{"compound": "cleavage of the Si–O bond in Si(OSiH3)(CH3)2-OSiH3, a molecular model of low-k organosilicate glass, by the F⁻ ion in water", "system": "with 3 extra water molecules treated explicitly, 1 mol L⁻¹ etchant, direct pathway involving no adduct", "method": "r²SCAN-D4/SMD//B3LYP-D4", "remark": "this method missed its lab check; the change with temperature is unreliable; a lower path may exist", "log10(k_Eyring/s⁻¹) per bond at 80 °C with 1 mol/L etchant": -5.8}
{"compound": "4H-SiC", "space_group": "P63mc", "system": "Zn on C's site, 4H polytype, hexagonal (h) C site, neutral, 2 unpaired electrons, averaged over directions", "method": "PBEsol (partly with r²SCAN force constants) + T-matrix and Boltzmann transport", "remark": "the same calculation in r2SCAN missed its lab check; leaves out scattering by the defect's spin or reorientation; may not be converged in the phonon mesh; from a small supercell, whose images affect the defect strongly; sensitive to a small gap between the defect's levels", "critical defect density n_c for a 10% loss of lattice thermal conductivity (LTC) at room temperature [cm^-3]": 8.7e+17, "critical defect density n_c for a 50% loss of lattice thermal conductivity (LTC) at room temperature [cm^-3]": 2e+19}
{"compound": "Si4O5N2/Si(001)", "system": "Si dangling bond (backed by three Si, a centre of the Pb family) near the interface, 0.9 Å into the Si from interface 1, total charge 0, reaction: Si• + HF → Si-F + H", "method": "r²SCAN+rVV10", "remark": "one path at one site in one model; the released atom ends up bonded, not free; not checked against measurements", "total-energy change from initial to final state [eV]": -0.62}
{"compound": "gas-phase reaction TaMeCl4 → TaCl4 + Me", "method": "a collision-limit estimate on r²SCAN-D4//PBE0-D3(BJ)", "remark": "not checked against measurements", "log10 of an upper bound on the high-pressure rate constant in s⁻¹ at 200 °C": -5.7, "log10 of an upper bound on the high-pressure rate constant in s⁻¹ at 300 °C": -1.6, "log10 of an upper bound on the high-pressure rate constant in s⁻¹ at 400 °C": 1.3}